Computed values

* isolated manganese adatom on the (110) surface of tantalum subjected to 3% tensile biaxial strain: transition-state theory on RPBE with r2SCAN+rVV10's prefactor (remark: not checked against measurements) hop frequency per pathway in the easiest direction at 25 °C 1e+06 s⁻¹, hop frequency per pathway in the easiest direction at 100 °C 2e+07 s⁻¹, hop frequency per pathway in the easiest direction at 250 °C 5.9e+08 s⁻¹, hop frequency per pathway in the easiest direction at 400 °C 3.9e+09 s⁻¹
* isolated P adatom on Hf(0001): transition-state theory on r2SCAN+rVV10 with PBEsol's prefactor (remark: this method missed its lab check on barriers; the program warned about an electronic state; the slab's magnetism may be an artefact) hop frequency per pathway in the easiest direction at 25 °C 2.1e+09 s⁻¹, hop frequency per pathway in the easiest direction at 100 °C 9.8e+09 s⁻¹, hop frequency per pathway in the easiest direction at 250 °C 5.7e+10 s⁻¹, hop frequency per pathway in the easiest direction at 400 °C 1.5e+11 s⁻¹
* isolated titanium adatom on the (111) surface of gold subjected to 1.5% tensile biaxial strain: transition-state theory on PBEsol with r2SCAN+rVV10's prefactor (remark: not checked against measurements) hop frequency per pathway in the easiest direction at 25 °C 5.2e+10 s⁻¹, hop frequency per pathway in the easiest direction at 100 °C 1.2e+11 s⁻¹
* isolated tantalum adatom on the (0001) surface of titanium subjected to 3% tensile biaxial strain: transition-state theory on RPBE (remark: not checked against measurements; functionals disagree on its spin; the prefactor is assumed, and may be tenfold off; only a scale, as the barrier is under 3 kT) hop frequency per pathway in the easiest direction at 25 °C 3.9e+11 s⁻¹, hop frequency per pathway in the easiest direction at 100 °C 8.5e+11 s⁻¹, hop frequency per pathway in the easiest direction at 250 °C 2.3e+12 s⁻¹, hop frequency per pathway in the easiest direction at 400 °C 4.1e+12 s⁻¹
* a single Mg adatom on Pt(100): transition-state theory on RPBE with r2SCAN+rVV10's prefactor (remark: the same calculation in r2SCAN+rVV10 missed its lab check on barriers) hop frequency per pathway in the easiest direction at 25 °C 2.4 s⁻¹, hop frequency per pathway in the easiest direction at 100 °C 730 s⁻¹, hop frequency per pathway in the easiest direction at 250 °C 500000 s⁻¹, hop frequency per pathway in the easiest direction at 400 °C 1.8e+07 s⁻¹
* single Fe adatom on fully H-passivated 4H-SiC(0001), one H on every outermost Si atom: transition-state theory on rev-vdW-DF2 with r2SCAN+rVV10's prefactor (remark: the same calculation in r2SCAN+rVV10 missed its lab check on barriers) hop frequency per pathway in the easiest direction at 25 °C 2.9 s⁻¹, hop frequency per pathway in the easiest direction at 100 °C 910 s⁻¹, hop frequency per pathway in the easiest direction at 250 °C 650000 s⁻¹, hop frequency per pathway in the easiest direction at 400 °C 2.5e+07 s⁻¹
* isolated tantalum adatom on the (111) surface of rhodium subjected to 1.5% tensile biaxial strain: transition-state theory on PBEsol (remark: not checked against measurements) hop frequency per pathway in the easiest direction at 25 °C 210000 s⁻¹, hop frequency per pathway in the easiest direction at 100 °C 5.4e+06 s⁻¹, hop frequency per pathway in the easiest direction at 250 °C 2.2e+08 s⁻¹, hop frequency per pathway in the easiest direction at 400 °C 1.7e+09 s⁻¹
* isolated Pt adatom on Nb(110): transition-state theory on PBEsol with r2SCAN+rVV10's prefactor (remark: the same calculation in r2SCAN+rVV10 missed its lab check on barriers) hop frequency per pathway in the easiest direction at 25 °C 200 s⁻¹, hop frequency per pathway in the easiest direction at 100 °C 18000 s⁻¹, hop frequency per pathway in the easiest direction at 250 °C 3e+06 s⁻¹, hop frequency per pathway in the easiest direction at 400 °C 5.2e+07 s⁻¹
* single Ta adatom on bare W-terminated WC(0001): transition-state theory on RPBE with r2SCAN+rVV10's prefactor (remark: the same calculation in r2SCAN+rVV10 missed its lab check on barriers) hop frequency per pathway in the easiest direction at 25 °C 990000 s⁻¹, hop frequency per pathway in the easiest direction at 100 °C 1.9e+07 s⁻¹, hop frequency per pathway in the easiest direction at 250 °C 5.4e+08 s⁻¹, hop frequency per pathway in the easiest direction at 400 °C 3.5e+09 s⁻¹
* a single Fe adatom on Os(0001): transition-state theory on r2SCAN+rVV10 (remark: this method missed its lab check on barriers) hop frequency per pathway in the easiest direction at 25 °C 3.8e+07 s⁻¹, hop frequency per pathway in the easiest direction at 100 °C 3.6e+08 s⁻¹, hop frequency per pathway in the easiest direction at 250 °C 4.8e+09 s⁻¹, hop frequency per pathway in the easiest direction at 400 °C 2e+10 s⁻¹
* a single Ti adatom on Cu(110) under 1.5% of biaxial tension: transition-state theory on RPBE with r2SCAN+rVV10's prefactor (remark: not checked against measurements; the adatom is metastable, as it's lower once it enters or rearranges the surface) hop frequency per pathway in the easiest direction at 25 °C 2.9e+09 s⁻¹, hop frequency per pathway in the easiest direction at 100 °C 1.1e+10 s⁻¹, hop frequency per pathway in the easiest direction at 250 °C 5.4e+10 s⁻¹
* isolated H adatom on Ir(110): transition-state theory on RPBE with PBEsol's prefactor (remark: the same calculation in r2SCAN+rVV10 missed its lab check on barriers; only a scale, as the barrier is under 3 kT) hop frequency per pathway in the easiest direction at 250 °C 1.2e+12 s⁻¹, hop frequency per pathway in the easiest direction at 400 °C 2.2e+12 s⁻¹
* isolated Cu adatom on monolayer WS2 under 3% biaxial tensile strain: transition-state theory on HSE06//r2SCAN+rVV10 with r2SCAN+rVV10's prefactor (remark: the same calculation in r2SCAN+rVV10 missed its lab check on barriers) hop frequency per pathway in the easiest direction at 25 °C 7.8e+08 s⁻¹, hop frequency per pathway in the easiest direction at 100 °C 4.5e+09 s⁻¹, hop frequency per pathway in the easiest direction at 250 °C 3.3e+10 s⁻¹, hop frequency per pathway in the easiest direction at 400 °C 1e+11 s⁻¹
* isolated gold adatom on the (110) surface of molybdenum subjected to 3% tensile biaxial strain: transition-state theory on PBEsol with r2SCAN+rVV10's prefactor (remark: not checked against measurements) hop frequency per pathway in the easiest direction at 25 °C 8.1e+07 s⁻¹, hop frequency per pathway in the easiest direction at 100 °C 5.2e+08 s⁻¹, hop frequency per pathway in the easiest direction at 250 °C 4.4e+09 s⁻¹, hop frequency per pathway in the easiest direction at 400 °C 1.4e+10 s⁻¹
* isolated Mn adatom on Al(110): transition-state theory on r2SCAN+rVV10 (remark: this method missed its lab check on barriers; the adatom is metastable, as it's lower once it enters or rearranges the surface) hop frequency per pathway in the easiest direction at 25 °C 1500 s⁻¹, hop frequency per pathway in the easiest direction at 100 °C 120000 s⁻¹, hop frequency per pathway in the easiest direction at 250 °C 1.7e+07 s⁻¹, hop frequency per pathway in the easiest direction at 400 °C 2.7e+08 s⁻¹
* one Ge atom on the otherwise adsorbate-free, distorted (100) surface of cubic TaN: transition-state theory on RPBE with rev-vdW-DF2's prefactor (remark: the same calculation in r2SCAN+rVV10 missed its lab check on barriers; a soft, vacancy-free slab, unlike the real crystal) hop frequency per pathway in the easiest direction at 25 °C 0.014 s⁻¹, hop frequency per pathway in the easiest direction at 100 °C 9.9 s⁻¹, hop frequency per pathway in the easiest direction at 250 °C 18000 s⁻¹, hop frequency per pathway in the easiest direction at 400 °C 1.2e+06 s⁻¹